First-principles data

compound  symmetry  method  remark  E_form [eV atom⁻¹]
trigonal SnBi₄S₇  P3̄m1, trigonal  SCAN+rVV10  -  -0.36
tetragonal CaCu₆Si₂  P4/mmm, tetragonal  r2SCAN  -  -0.21
orthorhombic In₂Al₃As₃Sb₂  Imm2, orthorhombic  MS0  doubtful: it includes the strain energy of another functional's geometry  -0.34
LaH2Br  R-3m  r2SCAN+D3(BJ)  -  -1.37
rhombohedral GaBiS₂  R3̄m, rhombohedral  PBEsol  -  -0.36
orthorhombic LaAuCu₂  Amm2, orthorhombic  SevenNet-l3i5 (machine-learned potential)  -  -0.39
Hf3V2C3N2  I4/mmm  vdW-DF3-opt1  doubtful: it includes the strain energy of another functional's geometry  -1.19
rhombohedral CsIF₂  R3̄m, rhombohedral  r2SCAN  -  -2.09
Mg4Au3Ga  R-3m  PBEsol  -  -0.49
CdAuSn  F-43m  RPA@r2SCAN  -  -0.16
monoclinic ZrTa₂WC₄  C2/m, monoclinic  r2SCAN  -  -0.61
tetragonal LaFeGa₅  P4/mmm, tetragonal  HSE06  not the ground state; doubtful: it includes the strain energy of another functional's geometry  -0.17
Au2InGaS4  I-42m  PET-MAD-S 1.6+D3(BJ) (machine-learned potential)  -  -0.45
monoclinic Zr₄HfCrN₆  C2/m, monoclinic  r2SCAN  -  -1.48
tetragonal titanium digermanide  I4/mmm, tetragonal  HSE06  doubtful: it includes the strain energy of another functional's geometry  -0.22
monoclinic C₅H₁₃Cl₃N₂Mg  P2₁, monoclinic  LDA  doubtful: it includes the strain energy of another functional's geometry  -0.58
orthorhombic CaMg₅Ga₂  Immm, orthorhombic  TM  doubtful: it includes the strain energy of another functional's geometry  -0.17
trigonal NbW₂MoSe₈  P3m1, trigonal  rVV10  -  -0.57
trigonal HfMoS₂Te₂  P3m1, trigonal  r2SCAN+rVV10  -  -0.86
tetragonal Nb₄CoP  P4/mcc, tetragonal  r2SCAN  -  -0.46
Sc5Co4In  P4/mmm  SevenNet-l3i5 (machine-learned potential)  -  -0.42
trigonal MoCr₃Al₂C₂  P3m1, trigonal  AM05  -  -0.19
orthorhombic Cd₂SnSiAs₄  Ama2, orthorhombic  SCAN  doubtful: it includes the strain energy of another functional's geometry  -0.11
Pb4CdS2Se3  R3m  r2SCAN  -  -0.66
orthorhombic RuCrSb₂  Pmc2₁, orthorhombic  vdW-DF-C09  doubtful: it includes the strain energy of another functional's geometry  0.13
tetragonal NbPd  P4/mmm, tetragonal  PBEsol  -  -0.34
cubic NiAgAl₂  Fm3̄m, cubic  LDA  -  -0.32
triclinic C₁₀H₅ClF₂N₂OS  P1̄, triclinic  rVV10  -  -0.33
tetragonal AuGaTe₂  I4̄2d, tetragonal  PBEsol  -  -0.20
orthorhombic YGaO₃  Imma, orthorhombic  r2SCAN  -  -2.99
Fr2KInCl6  Fm-3m  PBEsol  -  -1.71
Mo2RuCo  P4/mmm  PBEsol  -  0.02